{"compound": "NiPt3O8", "space_group": "P-3m1", "method": "PBE", "remark": "doubtful: it includes the strain energy of another functional's geometry", "ΔH_mix relative to NiO₂ (P3̄m1) and PtO₂ (P3̄m1) [meV per atom]": 12.94}
{"compound": "Ni₃PtO₈", "space_group": "P3̄m1", "method": "PBE", "remark": "doubtful: it includes the strain energy of another functional's geometry", "ΔH_mix relative to NiO₂ (P3̄m1) and PtO₂ (P3̄m1) [meV per atom]": 15.98}